- Hf2ZrTi2S10 [C2/m], sheet, 1 layer: rev-vdW-DF2 energy of cleavage 0.35 J/m2
- W2S3Te [P2/m], sheet, 2 layers: HSE06+D3 energy of cleavage 0.37 J/m2
- GaBNP [No. 12], nanosheet, 2 monolayers: r2SCAN+D3(BJ)-ATM energy of cleavage 0.40 J/m2
- ZnPS3 [P-1], sheet, 2 layers: HSE06+D3 energy of cleavage 0.22 J/m2
- Nb$_{2}$Sn$_{3}$S$_{10}$ [No. 12], nanosheet, 1L: PET-MAD-S 1.6+D3(BJ) (machine-learned potential) energy of cleavage 0.35 J/m2
- TaMoSe$_{4}$ [No. 51], nanosheet, 3 monolayers: rVV10 energy of cleavage 0.49 J/m2
- Mn$_{2}$GeI$_{6}$ [No. 162], nanosheet, 1L: r2SCAN+rVV10 (remark: not the ground state) energy of cleavage 0.21 J/m2
- PtTeSe$_{4}$ [No. 2], nanosheet, 1L: r2SCAN+D3(BJ) energy of cleavage 0.38 J/m2
- Hf$_{3}$TiS$_{4}$Se$_{4}$ [No. 6], nanosheet, 1L: HSE06+D3 energy of cleavage 0.25 J/m2
- SnPt3S2Se6 [Pm], sheet, 1 layer: r2SCAN+D3(BJ) energy of cleavage 0.36 J/m2
- Cu$_{2}$SnCl$_{6}$ [No. 146], nanosheet, 2 monolayers: SevenNet-l3i5+D3(BJ) (machine-learned potential) energy of cleavage 0.24 J/m2
- NbOBr$_{2}$ [No. 5], nanosheet, 2 monolayers: r2SCAN+D3(BJ) energy of cleavage 0.25 J/m2